VB₃ [R3̄m]; optB88-vdW; calculated E_g: 0.0 eV